Calculated properties

karelianite (divanadium trioxide) by PW91 -> largest local magnetic moment (spin contribution) 0.957 Bohr magnetons [experiment: ordered moment 1.2 μB (for V)]